Simulation summary

Formula  Symmetry  System  Method  Remark  Result
tetragonal Pd3PtZn2  No. 123  -  PET-OMat-S (machine-learned potential)  -  average volume per atom 14.7 Å³ per atom
monoclinic BaMgAg2In2  No. 12  strontium on the barium site (Sr_Ba), 1 of 4 replaced  PET-OMAD-S (machine-learned potential)  -  energy of substitution 0.09 eV
Sr2MgAu4Si3  P-4m2  neutral Au interstitial, 40-atom cell  r2SCAN  -  average DOS within approximately ±0.4 eV of the Fermi level 0.345 states/eV per atom
tetragonal Hf5TaFe4  No. 123  -  r2SCAN  -  E_form -0.06 eV/atom
trigonal ordered Al0.5Ga0.5N (11-20)  No. 156  7.9 Å thick film  LDA  -  IP 5.97 eV
cubic MoMnIrSi (110)  No. 216  4.2 Å thick film  PBEsol+SOC  doubtful  WF 4.64 eV
tetragonal CaPdAgSi2 (100)  No. 119  4.2 Å thick film  HSEsol  doubtful  average DOS within approximately ±0.2 eV of the Fermi level 0.278 states/eV per atom
monoclinic CsGaS3  No. 14  germanium on the gallium site (Ge_Ga), 1 of 8 replaced  r2SCAN  -  energy of substitution 2.23 eV
beta-CdC2O4  -  silicon on the carbon site (Si_C), 1 of 8 replaced  HSE06  -  calculated largest gap near EF 4.377 eV; calculated HOMO-LUMO gap 4.377 eV
SrPd4Bi2  -  (001) film, about 11 Å thick (on the ordered crystal's own axes), with Sn for the outermost Bi  r2SCAN  -  WF 3.98 eV
monoclinic PbSnSTe (010)  No. 8  6.4 Å thick film  HSE06  -  IP 4.80 eV
MgYPd2  P4/mmm  Pb substituting for Mg, 1 in 8  HSE06  -  average DOS within approximately ±0.4 eV of the Fermi level 0.352 states/eV per atom
tetragonal Ca2Ag (100)  No. 140  14.8 Å thick film  r2SCAN  -  WF 2.55 eV
monoclinic Ag4Hg2SiGeS2Te6  No. 8  -  r2SCAN  -  average volume per atom 29.6 Å³ per atom
triclinic NbSn2S5Se  No. 1  gallium on the tin site (Ga_Sn) (next to 6 S), 1 of 8 replaced  HSE03  -  average DOS within approximately ±0.4 eV of the Fermi level 0.171 states/eV per atom
rhombohedral Ba6MoW3O18  No. 146  -  PBEsol  -  energy relative to the composition-weighted average of Ba3W2O9 and Ba3Mo2O9 in their R-3c forms -0.523 meV per atom; directionally averaged hole effective mass (harmonic mean) 4.355 m_e